DFT results

B19 WIr (space group Pmma) (shear strain of +2.25% between the [001] and [100] directions) was studied in HSE06, where its density of states within about 0.2 eV of the Fermi energy equals 0.486 states/eV per atom and its average vF equals 6.443 10⁵ m/s.
Ba3Mg3In2Ga (space group P-62m) (+3% (11-20) biaxial strain, out-of-plane dimension fixed) was studied in HSE03, where its density of states within about 0.2 eV of the Fermi energy equals 0.888 states/eV per atom, its total energy per atom referenced to zero strain equals 10.44 meV atom⁻¹ and its mean in-plane stress σ∥ (positive = tensile) equals 1.588 GPa.
Y2NiZn3 (space group Pmm2) was studied in optB86b-vdW+U+SOC, where its density of states within about 0.2 eV of the Fermi energy equals 0.807 states/eV per atom.
NbW7 (space group P4/mmm) was studied in r2SCAN-L, where its density of states within about 0.2 eV of the Fermi energy equals 0.366 states/eV per atom.
Within r²SCAN, Ti2NbTe4 (space group C2/m) (biaxially strained by +2.25% in the (001) plane) is found to have a density of states within about 0.2 eV of the Fermi energy of 0.611 states/eV per atom, a near-EF spin polarization of 36.70 % and a highest spin moment of any atom of 0.791 μB.
Within BEEF-vdW, Au2CoSn (space group F-43m) is found to have a density of states within about 0.2 eV of the Fermi energy of 0.810 states/eV per atom, an average vF of 3.343 10⁵ m/s, a near-EF spin polarization of -62.60 % and a highest spin moment of any atom of 1.448 μB.
Within PBEsol, Ta2CrMn3 (space group R-3m) (moments aligned in the same direction) is found to have a density of states within about 0.2 eV of the Fermi energy of 1.270 states/eV per atom, a near-EF spin polarization of 11.82 % and a highest spin moment of any atom of 0.892 μB.
Within PBEsol, VFeCoAg (space group Pmmm) (remark: doubtful) is found to have a density of states within about 0.2 eV of the Fermi energy of 0.859 states/eV per atom, an average vF of 1.971 10⁵ m/s, a near-EF spin polarization of -85.21 %, a Voigt–Reuss–Hill shear modulus of 97.44 GPa, an isotropic Young's modulus in the Voigt–Reuss–Hill (VRH) scheme of 247.9 GPa and a highest spin moment of any atom of 1.776 μB.